Within r2SCAN, TiGeSe (space group P4/nmm) is found to have a heat of formation of -0.86 eV per atom.

Within r2SCAN+U+rVV10, Mg3CrI8 (space group C2/m) is found to have an average on-site plus induced spin moment μs per Cr of 4 Bohr magnetons.

Within r2SCAN, CoRh6Ir (space group P4/mmm) is found to have a total DOS at the Fermi energy calculated with SOC of 0.97 per eV per atom and a cohesive energy including spin-orbit coupling of 5.32 eV per atom.

Within r2SCAN, Zn3(PO4)2 (space group P2_1/c) is found to have a B0 of 88 GPa.

Within r2SCAN+rVV10 shifted to the HSE06 gap, C10H9F2N3O (space group P-1) is found to have a refractive index at 589 nm in a direction 16° from the a axis of 1.49, a real part of the refractive index at 589 nm with the electric field 38° off the b axis of 1.82 and a RI at 589 nm (34° from the c axis) of 1.94.

Within r2SCAN, Zr8C3N4 (space group C2/m) is found to have a plasma frequency ωp of 3.58 eV, a root-mean-square Fermi velocity of 6.08 ×10⁵ m/s, a figure of merit ρ0λ of 24.2 ×10⁻¹⁶ Ω m², a lowest plasma frequency ωp of 3.42 eV, an ωp,max of 3.76 eV and a product of bulk resistivity and mean free path (ρ0λ) along the optimal axis of 21.3 ×10⁻¹⁶ Ω m².

TlPuO3(SeO3) (space group P1) was studied in r2SCAN, where its valence-band hole effective mass at an angle of 24° to the reciprocal axis c* equals 1.3 mₑ, its mh* (24° from a*) equals 3.3 mₑ and its effective mass of holes at 11° to the b-axis equals 5.4 mₑ.

Within r2SCAN, Nb12SnSb3 (space group Pmmm) is found to have a color coordinate L* of 80, an a* of -1, a b* of 1 and a CIELAB chroma of 2.